When ordered Ba0.25Sr0.25Ca0.5Se in P2/m (temperature: 600 K) is calculated with r2SCAN+rVV10, the phononic part of the thermal conductivity is 2.6 W/mK, the lattice thermal conductivity κ_l in the absence of isotopic disorder is 2.7 W/mK, the lattice thermal conductivity at a grain size of 100 nm is 1.9 W/mK, the thermal diffusivity α (lattice only) is 1.9 mm²/s, the C_V per unit volume is 1.40 MJ/(m³ K) and the anharmonic phonon line width in % of frequency (heat-capacity-weighted average) is 2.7.
When CrAsSe in P213 (temperature: 600 K) is calculated with r2SCAN meta-GGA, the frequency below which phonons contribute 50% of κ_L is 66 1/cm and the frequency below which phonons contribute 90% of κ_L is 126 1/cm.
When Sr2CaWN4 in Pmn21 is calculated with HSE06 hybrid DFT, the electronic contribution to the dielectric constant is 4.39, the refractive index n is 2.10, the birefringence is 0.041, the optical reflectivity at photon energies below E_g is 0.125 and the electronic dipole polarizability is 18.8 Å³ per formula unit.
When electron transport in AlCdSbSe in R3m is calculated with r2SCAN + spin-orbit coupling (remark: The undoped crystal's own electrons and holes change the coefficient by 10 μV/K or more up to 10¹⁸ per cm³ at 900 K, and the second set's often at heavier doping and lower temperature too. Those values hang on the gap, and on giving electrons and holes the same relaxation time. r2SCAN usually makes a gap too narrow. HSE06 gives these bands a gap of 1.06 eV), the thermoelectric power at 600 K and a carrier density of 1e+18 cm⁻³ is -330 μV/K, the thermoelectric power at 600 K and a carrier density of 1e+19 cm⁻³ is -153 μV/K and the thermoelectric power at 600 K and a carrier density of 1e+20 cm⁻³ is -50 μV/K.